Computed values

HSEsol gives the (001) surface of MgRhIn2 in Cmcm (16.8 Å film) an electron work function of 3.9 eV.
PBEsol gives the (100) surface of CsAgS₃ in C2/c (11.2 Å film) an electron work function of 4.8 eV.
LDA predicts that the (0001) surface of Ir₄Ni in R3̄m (10.7 Å film) has an electron work function of 5.8 eV.
r2SCAN+D3(BJ)-ATM gives the (110) surface of WRuGe₂ in Fm3̄m (8.6 Å film) an electron work function of 4.5 eV.
SOGGA predicts that the (100) surface of TiCo₂Al₂ in I4mm (11.2 Å film) has an electron work function of 3.9 eV.
r2SCAN predicts that the (101) surface of V₄MoPt₅ in P4/mmm (10.6 Å film) (remark: doubtful: the cell isn't fully relaxed) has an electron work function of 4.5 eV.
HSE06 predicts that the (100) surface of Ru2CoAl3 in P4/nmm (8.3 Å film) has an electron work function of 4.8 eV.
HSE06 predicts that the (100) surface of BaIr₄In₆ in I4̄2m (10.5 Å film) has an electron work function of 4.0 eV.
r2SCAN+SOC gives the (100) surface of MoNiSi in Pnma (8.9 Å film) an electron work function of 4.8 eV.
MS1 gives the (010) surface of PdGa₃Sn in P2₁/m (7.8 Å film) an electron work function of 4.2 eV.
PBEsol gives the (001) surface of ZrPtSi2 in Cmcm (3.9 Å film) an electron work function of 4.7 eV.
PBEsol gives the (100) surface of MgYSn₂ in I4/mmm (9.0 Å film) an electron work function of 3.4 eV.